Computed values

## orthorhombic Ta₂Ni₅ [Ibam, no. 72]
DFT (r2SCAN) results
interband ε2 (0.5 eV): 64
interband ε2 (0.75 eV): 48
interband ε2 (1 eV): 49
interband ε2 (1.25 eV): 43
interband ε2 (1.5 eV): 37
interband ε2 (2 eV): 32

## tetragonal SrRuGe₃ [I4mm, no. 107]
DFT (r2SCAN) results
interband ε2 (3 eV): 12
interband ε2 (5 eV): 9.4

## monoclinic Cu₂Au₈Sn [C2/m, no. 12]
DFT (r2SCAN) results
interband ε2 (0.5 eV): 123
interband ε2 (0.75 eV): 72
interband ε2 (1 eV): 35
interband ε2 (1.25 eV): 23
interband ε2 (1.5 eV): 15
interband ε2 (2 eV): 9.2

## PtSnSb [P2/m]
DFT (r2SCAN) results
interband ε2 (3 eV): 19
interband ε2 (5 eV): 7.5

## orthorhombic Y₅RuAu₂ [Pbam, no. 55]
DFT (r2SCAN) results
interband ε2 (3 eV): 12
interband ε2 (5 eV): 7.3

## monoclinic Hf₂PdGe₂ [C2/m, no. 12]
DFT (r2SCAN) results
interband ε2 (3 eV): 14
interband ε2 (5 eV): 11

## tetragonal TaV₂Al [P4/mmm, no. 123]
DFT (r2SCAN) results
interband ε2 (3 eV): 20
interband ε2 (5 eV): 9.8

## orthorhombic RhInSn₂ [Cmcm, no. 63]
DFT (r2SCAN) results
interband ε2 (0.5 eV): 38
interband ε2 (0.75 eV): 37
interband ε2 (1 eV): 39
interband ε2 (1.25 eV): 43
interband ε2 (1.5 eV): 35
interband ε2 (2 eV): 28

## tetragonal ScZr₂Rh [I4/mmm, no. 139]
DFT (r2SCAN) results
interband ε2 (0.5 eV): 83
interband ε2 (0.75 eV): 49
interband ε2 (1 eV): 40
interband ε2 (1.25 eV): 28
interband ε2 (1.5 eV): 24
interband ε2 (2 eV): 19

## monoclinic Pt₄Zn₅Ga₂ [P2/m, no. 10]
DFT (r2SCAN) results
interband ε2 (0.5 eV): 72
interband ε2 (0.75 eV): 39
interband ε2 (1 eV): 29
interband ε2 (1.25 eV): 25
interband ε2 (1.5 eV): 16
interband ε2 (2 eV): 9.5

## monoclinic PaRuGa₂ [P2₁/m, no. 11]
DFT (r2SCAN) results
interband ε2 (3 eV): 19
interband ε2 (5 eV): 12

## orthorhombic MgPd₄Pt [Cmmm, no. 65]
DFT (r2SCAN) results
interband ε2 (0.5 eV): 107
interband ε2 (0.75 eV): 68
interband ε2 (1 eV): 54
interband ε2 (1.25 eV): 44
interband ε2 (1.5 eV): 32
interband ε2 (2 eV): 19

## tetragonal YRu₂Ga₂B [P4/mmm, no. 123]
DFT (r2SCAN) results
interband ε2 (0.5 eV): 48
interband ε2 (0.75 eV): 44
interband ε2 (1 eV): 36
interband ε2 (1.25 eV): 21
interband ε2 (1.5 eV): 14
interband ε2 (2 eV): 15

## Sc4AgIn3 [P4/mmm]
DFT (r2SCAN) results
interband ε2 (3 eV): 11
interband ε2 (5 eV): 11

## tetragonal Mg₄NiIr [P4/mmm, no. 123]
DFT (r2SCAN) results
interband ε2 (0.5 eV): 45
interband ε2 (0.75 eV): 24
interband ε2 (1 eV): 20
interband ε2 (1.25 eV): 18
interband ε2 (1.5 eV): 18
interband ε2 (2 eV): 15

## monoclinic Sc₆SnAs₃P₂ [C2/m, no. 12]
DFT (r2SCAN) results
interband ε2 (3 eV): 12
interband ε2 (5 eV): 8.0